Simulation summary

We ran DFT-LDA on a neutral S-on-Hf antisite (next to 6 Se) in Hf2SSe3 in P3m1 (24-atom cell, from the pure elements) (remark: doubtful: it includes the strain energy of another functional's geometry) and found that its formation energy is 5.18 eV.
When a (001)-oriented film of manganese oxide (MnO) (around 11 angstroms thick, outermost manganese swapped out for cobalt) is calculated with GGA-PBEsol, the density of states within about 0.2 eV of the Fermi level is 0.618 states/eV per atom, the spin polarisation near the Fermi level is -17.93 % and the largest spin moment on one atom is 3.957 μB.
We ran GGA-PBE on the (110) surface of Ta2NbRu3 in P4/mmm (8.7 Å film) and found that its density of states within about 0.2 eV of the Fermi level is 0.627 states/eV per atom.
We ran PBEsol+D3 on a sheet of GeS2 in P42/nmc (1 layer) and found that its electron effective mass is 0.30 electron masses.
When SrMgSnZrO6 in I-4, No. 82 is calculated with GGA-PBEsol, the volume is 12.6 Å³ per atom.
When a 2D form of hafnium zirconium selenide (HfZrSe6) in Pm, No. 6 (2-layer-thick film) is calculated with PBE+D3(BJ), the work function is 5.19 eV.
When Ge2BiSbTe5 in Cm, No. 8 is calculated with RPBE (remark: doubtful: it includes the strain energy of another functional's geometry), the formation energy is -0.09 eV per atom.
We ran GGA-PBEsol on the (101) surface of PtAu in P4/mmm (3.7 Å film) and found that its work function is 5.40 eV.
We ran DFT-LDA on N substituting for C (next to 1 Hf and 3 Si) in HfSiC2 in R3m (1 in 14) and found that its lattice constant a is 3.239 Å, its lattice constant c is 16.70 Å, its mean distance from the doped site to its 4 nearest neighbours is 2.017 Å and its change in volume per atom is -0.729 %.
We ran GGA-PBEsol on the (010) surface of Si2P2S in Cmc21 (9.4 Å film) and found that its mean distance to the nearest neighbour is 2.170 Å, its distance between the film's outermost nuclei is 7.501 Å and its shortest distance between two atoms is 2.110 Å.
We ran AM05 on Ta incorporated on the Mo sublattice in scheelite-type PbMoO4 (1 in every 4 substituted) (remark: doubtful) and found that its net spin moment of the cell is 0.001 μB and its largest spin moment on one atom is 0.000 μB.
When a neutral Si interstitial in SiO2 in C2 (24-atom cell) is calculated with GGA-PBEsol, the largest shift of a host atom is 1.496 Å.